Calculated properties

- wurtzite MgSe [P63mc], temperature: 300: DFT-HSE06 lattice thermal conductivity along c at 300 K by the Boltzmann equation in HSE06 26.36 W/(m K)
- LiNdSb2 [P4/nmm], (112) surface: DFT-r2SCAN work function 4.3 eV